First-principles data

When acetic acid adsorbed on amorphous MoO3 with 4.1 OH per nm² (a model of molybdenum's native oxide) (1.46 nm² cell, gas at 10 Pa) is calculated with transition-state theory on rev-vdW-DF2//r²SCAN+rVV10 (remark: not checked against measurements; one patch of a glass that a learned potential made), the log10(equilibrium coverage) of the molecularly adsorbed species at 250 °C, as a fraction of sites and with reactions neglected is -4.0.
When an H atom (of a hydroxyl; nearest O at 0.999 and 1.62 Å; its O has Ga at 1.89 Å (which has 4 O), Ga at 2.19 Å (5 O)) at an O vacancy holding two H (charge +2; as one H on metal and a hydroxyl; the missing O was bonded to 1 In, 2 Ga and 1 Zn; nearest metals Ga at 1.7 Å, Ga at 2.2 Å, In at 2.4 Å, Zn at 2.5 Å and Zn at 3.6 Å) in amorphous oxide with a metal composition of In:Ga:Zn = 1:2:1 is calculated with LAK on r²SCAN geometries (remark: such values missed their lab check, which had only other elements; a learned potential made the glass), the C_Q(²H) is 0.189 MHz and the quadrupolar asymmetry parameter ηQ is 0.14.
When SiH3N(C(CH3)(NCH(CH3)2))(CH(CH3)2) adsorbed on the Co(0001) surface is calculated with detailed balance with unit sticking on rev-vdW-DF2 (remark: this method missed its lab check on binding energies; some starts fell apart, so it may be short-lived), the log10(k_des/s⁻¹) at 200 °C is 12.5, the log10(k_des/s⁻¹) at 300 °C is 13.3 and the log10(k_des/s⁻¹) at 400 °C is 13.9.
When a C atom (in C2H5; bonded to 3 H and C) of reacted GaEt3 (split into C4H10Ga (on O) and C2H5 (on Si)) on dehydrated amorphous SiO2 with strained, exposed Si sites and 1.4 free OH/nm² (0.69 nm⁻² coverage) is calculated with PBEsol ΔSCF on r²SCAN+rVV10 geometries (remark: not checked against measurements; one small patch, and a learned potential made the glass; the surface is metastable, as it has a lower form; other products may be lower), the ΔBE(C 1s) vs. C bonded to 3 H and C in GaEt3(g) is 0.52 eV.
When AlMe3 adsorbed on Si(111), with one F on each top Si atom (coverage 0.87 per nm², intact) is calculated with HSE06-D3//r²SCAN+rVV10 (remark: not checked against measurements; an idealized termination), the adsorption energy relative to ½ Al2Me6 is 0.09 eV.
We ran ωB97M-V//ωB97X-D3(BJ) on gaseous GaF3(CO) (name: carbonyltrifluorogallium) (remark: DFT may falsely share the charge between the ion's pieces) and found that its cation total energy change from the neutral's equilibrium geometry to its own (a weakly bound complex of fragments) is -1.70 eV.
When the reaction GeH4(g) → GeH3* + H* (dissociative adsorption) at the two atoms of one dimer (bare Si and bare Si) on clean Si0.5Ge0.5(001)-(2×1), coherently strained to the Si lattice constant (−2.0%) (surface cell area 2.36 nm²) is calculated with HSE06-D3(BJ)//r²SCAN+rVV10 (remark: not checked against measurements; one random arrangement of the alloy), the E_ads before reaction (negative = bound) is -0.68 eV and the energy change on going from the separated reactants to the product is -2.37 eV.
When (001)-oriented polar orthorhombic Hf0.5Zr0.5O2 (space group Pca2_1) between short-circuited carbon-terminated TiC(111) electrodes (8 cation planes thick, ordered alloy, rock-salt TiC strained to fit the film, single domain, polarization counted from cubic fluorite) is calculated with LDA on r²SCAN+rVV10 geometries (remark: the same calculation in HSE06 missed its lab check; an electrode reconstructed; an interface reacted), the φBn at the interface where P points from the electrode into the film is 1.70 eV, the φBn at the interface where P points from the film into the electrode is 1.90 eV, the Φp (P pointing away from the interface) is 2.34 eV and the hole barrier Φh at the interface with positive bound polarization charge is 2.14 eV.
We ran RPBE//rev-vdW-DF2 on the reaction Al(C2H5)F2* → Al(C2H5)F* + F* on Al/Ir-terminated IrAl(110) and found that its activation barrier relative to the adsorbed reactant is 0.66 eV and its transition-state energy referenced to the vapor-phase reactant is -0.61 eV.
We ran r²SCAN-D4/SMD//B3LYP-D4 on Si–Si bond rupture in aqueous medium with HF as the etching species (silicon represented by the cluster SiH(SiH3)2–SiH3) (direct reaction in 1 M etchant without forming an adduct, 3 extra explicit solvent waters) (remark: this method missed its lab check; the change with temperature is unreliable) and found that its log10 of the reaction rate per bond in 1/s from the Eyring equation at 80 °C with 1 M etchant is -6.3.
We ran PBE0-D3(BJ)//ωB97X-D3(BJ) on MoCl2(CO) → MoCl(CO) + Cl (gas phase) (remark: not checked against measurements; a ground state's spin is unsure) and found that its BDE at 0 K is 3.53 eV.
When gaseous IrH2 (name: iridium dihydride) is calculated with ωB97X-D3(BJ), the zero-point energy is 0.340 eV.
We ran PBEsol ΔSCF on r²SCAN+rVV10 geometries on a surface Zr atom (bonded to 6 O, and to O of the adsorbate; 1.6 Å below the adsorbate-free surface's top heavy atom) beside reacted MeSO3H (split into CH3O3S (on Zr) and H (on O)) on hydroxylated monoclinic ZrO2(-111) surface (4.5 bridging OH/nm²) (0.75 nm⁻² coverage) (remark: its lab check passed, but had no case like this; other products may be lower; less sure for a transition metal in a compound) and found that its binding energy offset of the zirconium 3d5/2 photoemission peak from the substrate's own peak is -0.21 eV.
We ran ωB97M-V//ωB97X-D3(BJ) on the gas-phase ligand exchange Pt(CH3)3Cp + AlH3 → PtH(CH3)3 + AlH2Cp (remark: not checked against measurements; one step's saddle wasn't found in DFT) and found that its TS enthalpy at 298 K relative to separated reactants (singlet pathway, step 1 of 2) is 8.1 kJ/mol.
When an additional ruthenium atom in the amorphous La2O3 matrix (average of the lowest-energy sites of the cells) is calculated with r2SCAN (remark: not checked against measurements; a learned potential made the glass; charge or spin leaves the guest in some cells), the acceptor level (0/−) above Ev is 3.13 eV.
We ran r²SCAN+rVV10 on an unsupported (-111) nanosheet comprising 5 cationic layers of m-HfO2 (P21/c) (after adsorption of 6 H2O per 44 Å² on each of the two surfaces) (remark: not checked against measurements) and found that its E_form from bulk monoclinic P21/c and free molecular H2O at 0 K is -256.5 meV per cation.
We ran PBE0-D3(BJ)//ωB97X-D3(BJ) on the polar dissociation of an isolated SiFBrI2 molecule to SiFBrI⁺ and I⁻ by electron impact (remark: not checked against measurements) and found that its Eth (thermochemical, 0 K) is 7.86 eV.
When the protolytic elimination of HF from TaF5 + H2O2 to form Ta(OOH)F4 in the gas phase is calculated with transition-state theory with Eckart tunneling on PBE0-D3(BJ)//ωB97X-D3(BJ) (remark: the same calculation in ωB97M-V missed its lab check on rates), the log₁₀ of the rate coefficient in cm³ molecule⁻¹ s⁻¹ at 100 °C in the high-pressure limit is -16.5, the log₁₀ of the rate coefficient in cm³ molecule⁻¹ s⁻¹ at 200 °C in the high-pressure limit is -15.9, the log₁₀ of the rate coefficient in cm³ molecule⁻¹ s⁻¹ at 300 °C in the high-pressure limit is -15.5 and the log₁₀ of the rate coefficient in cm³ molecule⁻¹ s⁻¹ at 400 °C in the high-pressure limit is -15.2.
When a C atom (bonded to 2 H, O and C; one of 4 alike) of intact adsorbed Si(OEt)4 on Ru(0001) with one hcp-bound O atom per four top-layer Ru atoms (2×2 periodicity) (0.99 nm⁻² coverage) is calculated with r²SCAN ΔSCF on r²SCAN+rVV10 geometries (remark: not checked against measurements; the hole is probably overscreened in this small cell), the core-level C 1s binding-energy shift (relative to C bonded to 2 H, O and C in gaseous Si(OEt)4, after adding the adsorbate-free surface's work function) is -0.41 eV and the final-state (screening) part of the C 1s shift (relative to C bonded to 2 H, O and C in gaseous Si(OEt)4, after adding the adsorbate-free surface's work function) is -2.08 eV.
When the Zn–N complex (Zn(i)–N(O)) in B4 ZnO (defect charge +2, electron spin 1/2, point symmetry ~C1) is calculated with HSE06, the net unpaired spin on all nitrogen atoms combined is 0.73 electrons, the net unpaired spin on all oxygen atoms combined is 0.18 electrons and the net unpaired spin on all zinc atoms combined is 0.09 electrons.
When aqueous-phase scission of the silicon–germanium bond in SiH2F-GeH3 (a molecular model for SiGe) by the OH⁻ ion (3 additional explicit water molecules, 1 M etchant, associative mechanism) is calculated with PBE0-D3(BJ)/SMD//B3LYP-D4 (remark: this method missed its lab check; no saddle was found, so a constrained structure stands in for it; in ωB97M-V/SMD it lies below a neighboring minimum, so is no barrier from that side), the activation free energy ΔG‡ from the isolated reactants to TS1 at 25 °C (H transfer with formation of the Si-O bond) is 31.5 kJ/mol.
We ran r²SCAN+rVV10 on a free-standing (0001) film of 6 cation layers cut from hexagonal (P-3m1) La2O3 (indices in the a, b, c = 3.9, 3.9, 6.1 Å setting, adsorbate-free) (remark: not checked against measurements) and found that its cation layer 1–2 spacing (surface layer = 1, avg. of both sides) is 2.985 angstrom, its cation layer 2–3 spacing (surface layer = 1, avg. of both sides) is 3.096 angstrom and its cation layer 3–4 spacing (surface layer = 1, avg. of both sides) is 2.977 angstrom.
When Ta in an interstitial position (Ta(i)) in Pb2ZrTiO6 [R3m] (chemical potentials referenced to the elemental phases) is calculated with r²SCAN with HSE06 band edges (remark: a lower state may be missing; the guest may have taken a host atom's site; an unsure finite-size correction; not checked against measurements), the formation energy with the Fermi level at midgap is -2.63 eV and the q minimizing the formation energy E_f(q) at EF = Eg/2 above the VBM is 5 e.
When the Σ3 [1-10] (55-1)/(117) asymmetric tilt boundary in CsCl-type RuAl is calculated with PBEsol (remark: not checked against measurements), the grain-boundary energy, γGB is 1.419 J/m^2.
When Ar migration by the interstitial mechanism in HfZrO4 [Pc] (an ordered alloy, path: the lowest for long-range travel along one line, charge 0) is calculated with HSE06 (remark: depends on the cell's size; a rival form or path lies close; not checked against measurements), the lowest eigenvalue of the saddle-point elastic dipole tensor relative to the orientation-averaged ground state (positive for lattice expansion) is -13.9 eV, the middle principal value of the elastic dipole difference between the transition state and the orientational average of the ground state, positive for expansion is 3.7 eV and the ΔP_max, largest principal elastic dipole of the transition state after subtracting the orientation-averaged ground-state dipole (positive for dilatation of the crystal) is 13.0 eV.
We ran r²SCAN+rVV10 on a Si dangling bond (three Si back bonds) near the interface of HfO2/SiO2/Si(001) (0.6 Å into the Si from interface 4, the lower (001) face of Si against SiO2, total charge 0, reaction: Si• + HF → Si-F + H) (remark: one path at one site in one model; the released atom ends up bonded, not free; the reactants have a lower arrangement; not checked against measurements) and found that its forward reaction barrier is 1.33 eV and its ΔE_rxn is -0.03 eV.
When the gas-phase ion-pair formation e⁻ + SiMe3(nPr) → SiMe2(nPr)⁺ + CH3⁻ + e⁻ is calculated with B2GP-PLYP-D3(BJ)//ωB97X-D3(BJ) (remark: not checked against measurements), the Eth (thermochemical, 0 K) is 9.90 eV.
When zinc- and tin-codoped wurtzite GaN, with 12.5% and 12.5% of cation sites occupied, respectively (no applied stress, one SQS realization with cell contents Ga36Zn6Sn6N48) is calculated with r²SCAN+rVV10, the cell volume normalized per cation site is 23.66 Å^3, the c/a is 1.625 and the mean u parameter is 0.3776.
We ran r²SCAN+rVV10 on Sr-site-substituted SrTiO3 in the perovskite structure (1 Ba per 4 f.u.) ((001) film clamped to the lattice of SrRuO3, space group Pm) (remark: not checked against measurements; for one orientation of the dopants) and found that its maximum deviation of oxygen from its ideal crystallographic position is 0.04 angstrom.
When a substitutional H on an O site in amorphous indium zinc oxide (In/Zn = 1/1) (q = +1, d(H–Zn) = 1.69 Å, d(H–In) = 1.98 Å, d_min(H···O) = 2.82 Å) is calculated with r2SCAN (remark: a learned potential made the glass; this method's wavenumbers just missed their lab check), the highest-frequency H vibrational mode (harmonic) is 1288 1/cm and the Bader charge on H is -0.46 e.
When gaseous ZnEt(NiPr2)⁺ (doublet, cation of: (diisopropylamido)(ethyl)zinc) is calculated with ωB97X-D3(BJ), the Hirshfeld charge on Zn is 0.57 e, the charge on the ethyl moiety from Hirshfeld population analysis is -0.09 e, the Hirshfeld charge on the diisopropylamido ligand is 0.52 e, the Hirshfeld ρs(Zn) is 0.04, the Hirshfeld spin on the Et ligand is -0.01 and the Hirshfeld spin population on the diisopropylamido ligand is 0.97.
We ran r2SCAN on the Σ25 (534)[11-2] symmetric tilt grain boundary in fcc Al and found that its nearest-neighbour Al–Al spacing (minimum) is 2.65 angstrom.